Computed values

[BLYP] orthorhombic indium vanadate: lowest zone-center optical phonon frequency (negative if imaginary) = 100.5 cm-1
[DFT-HSE06] Ni5ZnSe [P4/mmm]: lowest zone-center optical phonon frequency (negative if imaginary) = 134.4 cm-1
[PET-OMAD-S+D3(BJ) (machine-learned potential)] Ga₇Sb₅As₂ [No. 160], at p = 1 GPa: lowest zone-center optical phonon frequency (negative if imaginary) = 24.59 cm-1
[DFT-PBEsol] MnAu2Ga [Fm-3m], +2.4% uniaxial strain along [110], other dimensions held: lowest zone-center optical phonon frequency (negative if imaginary) = 73.50 cm-1